Calculated properties

With r2SCAN+rVV10 with HSE06 band edges, we obtain for the trigonal Mg$_4$Nb$_2$O$_9$(0001)/cubic InAs(111)A heterojunction a valence band offset of Mg$_4$Nb$_2$O$_9$ with respect to InAs of -3.61 eV and a conduction band offset of Mg$_4$Nb$_2$O$_9$ with respect to InAs of 1.34 eV.

Calculations on the tetragonal SrO$_2$(001)/orthorhombic MgTe$_2$O$_5$(001) heterojunction with r2SCAN+rVV10 with HSE06 band edges yield a valence band offset of SrO$_2$ with respect to MgTe$_2$O$_5$ of -0.927 eV and a conduction band offset of SrO$_2$ with respect to MgTe$_2$O$_5$ of 0.506 eV.